DFT results

[scalar-relativistic r2SCAN] pair of neutral Y and Cs atoms in vacuum, most stable electronic state found, E = 0 for the dissociated atoms (remark: not checked against measurements): E_int at R = 1.4 Å = 67.53 eV, E_int at R = 1.5 Å = 47.78 eV, E_int at R = 1.6 Å = 34.05 eV, E_int at R = 1.8 Å = 17.41 eV, E_int at R = 2 Å = 8.761 eV, E_int at R = 2.2 Å = 4.234 eV
[scalar-relativistic LDA] an isolated pair of neutral H and Ru atoms, lowest electronic state found, relative to the separate atoms (remark: not checked against measurements): E_int at R = 0.6 Å = 57.83 eV, E_int at R = 0.7 Å = 31.61 eV, E_int at R = 0.8 Å = 17.00 eV, E_int at R = 0.9 Å = 8.499 eV, E_int at R = 1 Å = 3.392 eV, E_int at R = 1.1 Å = 0.291 eV